Simulation summary

At the LDA level, a (110) film of PtCuAl (about 8 Å thick, with Co for the outermost Cu) shows a density of states N(E) averaged over approximately E_F ± 0.2 eV of 0.986 states/eV per atom, a spin polarization ratio near the Fermi energy of -51.07 % and a largest on-site spin moment of 1.491 Bohr magnetons. At the PET-OMAD-S (machine-learned potential) level, a (110) slab of tetragonal Nb3Au2 (I4/mmm, #139) (thickness t = 7.2 Å) shows an E_surf of 1.85 J m-2. At the HISS level, the (100) surface of BaMgAu2Zn (I-4m2) (8.7 Å film) (remark: doubtful: it includes the strain energy of another functional's geometry) shows an E_surf of 0.74 J m-2. At the PBEsol level, a (100) slab of CoPt2Ni (approximately 9 Å in thickness, {110}-oriented in the parent tetragonal frame, ruthenium in place of the outermost platinum) shows an electron work function of 4.94 eV. According to BEEF-vdW, a neutral W antisite on the Nb site in rhombohedral TaNbW2C3 (R3m, #160) (supercell size: 28 atoms, reference: pure elements) (remark: doubtful: it includes the strain energy of another functional's geometry) has a ΔE_f of 0.89 eV. According to HSE06, Na2H4InO4Cl (P4/nmm) has a V/N of 13.5 Å³/atom. According to HSE06+D3(BJ), Bi substituting for As in Sb2AsS2 (C2/m) (1 in 6) has a computed widest gap in the density of states around E_F of 0.371 eV and a computed energy gap between occupied and unoccupied states of 0.371 eV. At the r²SCAN level, a (101) slab of tetragonal Ag6Al (I4/mmm, #139) (thickness t = 8.7 Å) (remark: doubtful) shows a density of states N(E) averaged over approximately E_F ± 0.2 eV of 0.295 states/eV per atom. At the r²SCAN level, a neutral Mn antisite on the Ga site in tetragonal Ti2MnRh2CuGa2 (P-4m2, #115) (calculated in a cell of 32 atoms) shows an average outward displacement of the defect's nearest neighbors of 0.006 Å and a largest host-atom relaxation distance of 0.026 Å. At the HISS level, Sn substituting for Ni in Ni2SiO4 (Fd-3m) (1 in 8) (remark: doubtful) shows a computed widest gap in the density of states around E_F of 2.171 eV. According to LDA, a (11-20) slab of hexagonal CrIr (P-6m2, #187) (thickness t = 6.6 Å) has an electron work function of 4.93 eV. At the PET-OMat-S (machine-learned potential) level, monoclinic Pd3PtS8 (C2/m, #12) (remark: doubtful: the cell and its end members may not have kept one structure) shows a mixing energy relative to PtS2 and PdS2 in the Pnnm structure of 5.585 meV per atom. At the r²SCAN level, an Au-for-Cu substitution in tetragonal Sr3Ni4Cu4 (I-42m, #121) (1 in every 12 substituted) shows a lattice parameter a of 7.415 Å, a unit-cell parameter c of 7.416 Å, a ⟨d_NN⟩ (dopant site, 4-fold coordination) of 2.599 Å and an atomic volume change ΔΩ/Ω_0 of 1.149 %. At the LDA level, a (10-10) film of Mg6MnGa2 (about 14 Å thick (on the ordered crystal's own axes), with Al for the outermost Ga) shows a magnetic moment of 0.38 Bohr magnetons per atom. At the HISS+SOC level, the (010) surface of Ga4P3Sb (Cm) (4.0 Å film) shows an ionisation energy of 6.04 eV. According to EAM (force field), a (110) slab of tetragonal Pd5Ni (P4/mmm, #123) (thickness t = 5.8 Å) has an E_surf of 1.62 J m-2. At the r²SCAN level, orthorhombic Fe3Ni5 (Cmmm, #65) shows a longitudinal acoustic velocity (polycrystalline average) of 6.205 km/s, a transverse wave speed c_T in a polycrystalline solid of 3.343 km/s and a θ_D from elastic constants of 499.4 K. At the HSE06 level, a (001) slab of orthorhombic CoGa2 (Cmcm, #63) (thickness t = 12.1 Å) shows an electron work function of 4.08 eV. At the PBEsol level, the (11-20) surface of PbSnTe2 (R-3m) (9.0 Å film) shows an E_surf of 0.32 J m-2. According to r2SCAN+D3(BJ), P substituting for Si in CuSiO3 (Pmma) (12.5% P) (remark: not the ground state) has a total spin moment per cell of 7 Bohr magnetons and a largest on-site spin moment of 0.657 Bohr magnetons. According to PBEsol, monoclinic SrCa5SeTe5 (Cm, #8) has a hole conductivity effective mass (directional harmonic mean) of 0.320 mₑ and a mixing energy relative to Sr6SeTe5 and Ca6SeTe5 in the C2/m structure of 4.672 meV per atom. According to PET-OMat-S (machine-learned potential), monoclinic Al5P4Sb (Cm, #8) has a θ_D from elastic constants of 446.6 K. According to r2SCAN+SOC, a (110) slab of tetragonal MgTaPt2 (P4/mmm, #123) (thickness t = 10.1 Å) (remark: doubtful) has a density of states N(E) averaged over approximately E_F ± 0.2 eV of 0.565 states/eV per atom. According to r²SCAN, a (10-10) slab of hexagonal Zr3Ni4Si2 (P-62m, #189) (thickness t = 10.9 Å) has a density of states N(E) averaged over approximately E_F ± 0.2 eV of 0.867 states/eV per atom. According to PBEsol, the (101) surface of HfGeO4 (I41/a) (13.2 Å film) has an electron affinity of 2.83 eV. At the PBEsol level, a (11-20) slab of rhombohedral RuCo2Ni (R3m, #160) (thickness t = 5.1 Å) shows a magnetic moment of 0.96 Bohr magnetons per atom. At the MS-B86bl level, Y substituting for Hf in HfCr2Al5 (C2/m) (1 in 4) (remark: doubtful: it includes the strain energy of another functional's geometry) shows an energy of substitution of -2.46 eV. At the BEEF-vdW level, a (110) slab of full-Heusler MnCo2Al (thickness t = 8.0 Å) shows a computed VBM–CBM gap of 0.00 eV. At the PET-OMat-S (machine-learned potential) level, orthorhombic CdHg2S3 (Imm2, #44) shows a formation energy per atom of -0.30 eV/atom. According to mBEEF, SmCo2B2 (I4/mmm) (remark: doubtful: it includes the strain energy of another functional's geometry) has a formation energy per atom of -0.33 eV/atom. According to PBEsol, a (101) slab of tetragonal HgGa2Po4 (I-42m, #121) (thickness t = 11.0 Å) has a computed direct band gap of 0.516 eV. According to HSE06, a (10-10) slab of hexagonal Y2Fe3Si (P63/mmc, #194) (thickness t = 8.8 Å) has a magnetic moment of 1.21 Bohr magnetons per atom.